Simulation summary

Formula & System & Method & Remark & Isotropic component of the ⁹¹Zr hyperfine tensor [MHz] \\
\hline
m-ZrO2 & substitutional chlorine impurity at the oxygen site, charge +2, spin 1/2, on the O site with 3 Zr at a mean 2.09 Å, about C1 symmetry, nucleus: Zr with 7 O at 2.05 to 2.31 Å, 2.15 Å from the atom with the most spin & PBEsol on HSE06 geometries & this charge is never the stable one; the isotropic part is numerically unsure by about 3 MHz; the isotropic part lacks core polarization & 8.47 \\